First-principles data

* AlB2-type MgB₂ (P6/mmm), F dopant on a B site, 1 out of 48: BEEF-vdW density of states within about 0.4 eV of the Fermi level 0.181 states/eV per atom
* ScInGaAlO6 (R3): DFT-PBEsol hole mass (harmonic mean over directions) 1.022 m_e, shear modulus (Hill average) 81.53 GPa, Young's modulus (Hill average) 205.7 GPa, highest zone-centre vibration of the computed cell 681.0 cm⁻¹, energy of mixing from In2GaAlO6 and Sc2GaAlO6 in the R-3 structure 6.946 meV/atom, Poisson's ratio (Hill average) 0.262
* Sb₆SeTe₈ (C2/m), two-dimensional crystal, 1L nanosheet: rVV10 ionization potential 5.20 eV
* C-type Y₂O₃, Ta dopant on an Y site (site 1 of 2), 1 out of 16: DFT-r2SCAN lattice constant a 10.57 Å, mean distance from the doped site to its 6 nearest neighbours 2.108 Å, change in volume per atom -1.201 %
* HfPd₂In, (110) thin film, slab thickness of about 10 Å: DFT-HSE06 theoretical band gap 0.00 eV
* HfTe₂ (P6₃mc), Sc dopant on a Hf site, 1 out of 8: r²SCAN+D3(BJ) density of states within about 0.4 eV of the Fermi level 0.193 states/eV per atom
* Pt3Ni5 (P4/mmm), (110) surface, 7.5 Å film: DFT-r2SCAN magnetic moment 0.71 μB/atom
* rock salt HfN (Fm3̄m), Pd dopant on a Hf site, 1 out of 16: DFT-PBEsol (remark: doubtful) substitution energy 4.41 eV
* AgAu₃In₈ (P422): HSE03 volume 22.5 Å³/atom
* Ca2Ni3CuSi2 (P3m1), (11-20) surface, 9.9 Å film: DFT-PBEsol work function 3.96 eV
* KNa2Au3P2 (R-3m): vdW-DF-cx electron effective mass 0.24 m_e
* BiCoO₃(001) slab (Pnma), 10.6 Å thick layer: DFT-PBEsol (remark: doubtful: this method may have relaxed the cell to another structure than the given one) work function 4.71 eV
* Y₂HfP₃ (P3̄m1): DFT-HSE06 density of states within about 0.4 eV of the Fermi level 0.197 states/eV per atom
* UPtIn(101̄0) slab (P6̄2m), 6.3 Å thick layer: DFT (LDA) density of states within about 0.2 eV of the Fermi level 3.287 states/eV per atom, spin polarisation near the Fermi level 69.25 %, largest spin moment on one atom 2.321 μB
* TlIn₄I₅ (C2/m), Cd dopant on an In site (site 2 of 2), 1 out of 12: PET-OMat-S (machine-learned potential) substitution energy 0.85 eV
* β-InSe, Sn dopant on a Se site, 1 out of 16: vdW-DF2 (remark: doubtful) substitution energy 2.19 eV
* BeZnSe₂(010) slab (Pmc2₁), 6.6 Å thick layer: DFT-HSE06 ionization potential 6.29 eV
* Ba₃TaNbCrO₉ (P3m1): DFT-PBEsol density of states within about 0.4 eV of the Fermi level 0.132 states/eV per atom, spin polarisation near the Fermi level -78.52 %, highest zone-centre vibration of the computed cell 721.5 cm⁻¹, largest spin moment on one atom 2.084 μB
* MgCdSn₂F₁₂ (I4/mmm): DFT-PBEsol volume 17.8 Å³/atom
* CrIrGa₂ (Fm3̄m): PET-OMat-S (machine-learned potential) shear modulus (Hill average) 45.01 GPa, Young's modulus (Hill average) 122.3 GPa, elastic constant C11 174.5 GPa, elastic constant C12 129.5 GPa, elastic constant C44 71.39 GPa, Poisson's ratio (Hill average) 0.359
* Sb₈SeS₅Te₆ (Cm): r²SCAN+D3(BJ) theoretical band gap 0.43 eV
* Al₅GaP₄As₂ (Cm): GFN1-xTB (tight binding) volume 21.6 Å³/atom
* KGeO₆I(112̄0) slab (P312), 5.0 Å thick layer: DFT-PBEsol ionization potential 6.11 eV
* K₈BC₇ (P2), dopants far apart: DFT-PBEsol (remark: doubtful) theoretical widest gap near the Fermi level 1.934 eV